DFT results

Task: estimate the DFT-PBE result for a two-dimensional crystal of WMoS₄ (isotropic in-plane strain of -1.5%).
Answer: ionization energy 5.75 eV

Q: What does SevenNet-0 (machine-learned potential) give for Ti₂W₂Co₅Ni (P4/mmm)?
A: The heat of formation is -0.14 eV per atom.